Calculated properties

DFT-PBEsol run on (Nd, Al) co-substituted perovskite SrTiO3 (6 Nd on Sr sites and 6 Al on Ti sites per 8 formula units), a single unstressed quasi-random cell (remark: not checked against measurements) finished: energy relative to 0.25 perovskite SrTiO3 + 0.75 perovskite NdAlO3 = 59.3 meV per formula unit